Zr4MnPd (P4/mcc, tetragonal) by r2SCAN => states at the Fermi level per eV per atom of its element (Zr 4d) 1.02, states at the Fermi level per eV per atom of its element (Mn 3d) 0.36, states at the Fermi level per eV per atom of its element (Pd 4d) 0.14
GdCo2B2C (I4/mmm, tetragonal) by r2SCAN => plasma frequency 3.13 eV, rms Fermi velocity 3.34 ×10⁵ m/s, resistivity times mean free path 17.5 ×10⁻¹⁶ Ω m², lowest plasma frequency 2.21 eV, highest plasma frequency 3.50 eV, resistivity times mean free path along best axis 14.1 ×10⁻¹⁶ Ω m²
Mg3Al2N4 (C2/c, monoclinic) by r2SCAN => bulk modulus 140 GPa
LaTaNbGe2 (I-4m2, tetragonal) by r2SCAN => colour CIELAB (L*) 77, colour CIELAB (a*) 0.00, colour CIELAB (b*) 4, colour CIELAB (C*) 4